formula & symmetry & case & theory & remark & result \\
\hline
beryllium oxide & #186 & γ-line for a rigid shift of 1/3[-12-10] on the (10-10) plane, glide-plane interlayer distance 1.51 Å, compressed 3% perpendicular to the slip plane, enthalpy at that constant normal stress & HSE06 on r2SCAN geometries & not checked against measurements & unstable stacking fault energy γ_usf with relaxation only normal to the slip plane 3157 mJ/m² \\
InP & F-43m & slip by 1/2[1-10] on (111), in the shuffle set, under 2% tensile biaxial strain in the plane & r²SCAN & not checked against measurements & unstable stacking energy, atoms relaxed laterally as well as along the fault normal 950 mJ/m²; normalised shear displacement at the peak of the γ-line, relaxed laterally and along the normal 0.5 \\
cadmium telluride & #216 & γ-line for a rigid shift of 1/6[11-2] on the (111) plane, glide set, 3% normal compression of the slip plane, enthalpy-type fault energy at the fixed normal stress this strain produces & PBEsol on r2SCAN geometries & not checked against measurements & unstable stacking fault energy γ_usf with relaxation only normal to the slip plane 623 mJ/m²; generalised stacking fault energy at complete slip, with relaxation restricted to the normal direction 17.2 mJ/m² \\
titanium trialuminide & #139 & γ-line for a rigid shift of 1/2[11-1] on the (112) plane, slip between atomic layers separated by 2.29 Å & LDA on r2SCAN geometries & not checked against measurements & unstable stacking fault energy γ_usf with relaxation only normal to the slip plane 1550 mJ/m² \\
AlSb & F-43m & slip by 1/2[1-10] on (110) & PBEsol on r2SCAN geometries & not checked against measurements & unstable stacking energy, atoms relaxed laterally as well as along the fault normal 871 mJ/m² \\
MoSi2 & I4/mmm & slip by [100] on (011), between atomic planes 1.00 Å apart, under 3% tensile strain along the plane's normal, counting the work against that constant stress & PBEsol on r2SCAN geometries & not checked against measurements & unstable stacking fault energy γ_usf with relaxation only normal to the slip plane 1605 mJ/m² \\
Si & Fd-3m & slip by 1/2[1-10] on (111), in the shuffle set, under 2% tensile biaxial strain in the plane & LDA on r2SCAN geometries & not checked against measurements & unstable stacking fault energy γ_usf with relaxation only normal to the slip plane 1555 mJ/m² \\
gallium arsenide & #216 & γ-line for a rigid shift of 1/6[11-2] on the (111) plane, glide set, n = 2×10²⁰ cm⁻³ & r²SCAN & not checked against measurements & unstable stacking fault energy γ_usf with relaxation only normal to the slip plane 1329 mJ/m²; normalised shear displacement at the peak of the γ-line, out-of-plane relaxation only 0.5; τ_max (relaxed only along the normal) 18.74 GPa; generalised stacking fault energy at complete slip, with relaxation restricted to the normal direction 52.8 mJ/m² \\
cadmium sulfide & #186 & γ-line for a rigid shift of 1/3[-12-10] on the (10-10) plane, slip between atomic layers separated by 2.40 Å & LDA on r2SCAN geometries & not checked against measurements & unstable stacking energy, atoms relaxed laterally as well as along the fault normal 577 mJ/m² \\
zinc selenide & #216 & γ-line for a rigid shift of 1/6[11-2] on the (111) plane, glide set, 2% biaxial compressive strain in the slip plane & LDA on r2SCAN geometries & not checked against measurements & unstable stacking fault energy γ_usf with relaxation only normal to the slip plane 884 mJ/m²; generalised stacking fault energy at complete slip, with relaxation restricted to the normal direction 14.8 mJ/m² \\
silicon carbide & #186 & γ-line for a rigid shift of 1/3[2-1-10] on the (0001) plane, 4H, shuffle-set plane, εzz = −3% (z along the plane normal, tension positive), enthalpy at the corresponding fixed σzz & HSE06 on r2SCAN geometries & not checked against measurements & unstable stacking energy, atoms relaxed laterally as well as along the fault normal 4160 mJ/m² \\
zinc sulfide & #186 & slip on (10-10) with slip vector [0001], slip between atomic layers separated by 2.20 Å & LDA on r2SCAN geometries & not checked against measurements; a relaxation didn't converge; the crystal came apart on this path, so it's no barrier to slip & unstable stacking fault energy γ_usf with relaxation only normal to the slip plane 1653 mJ/m² \\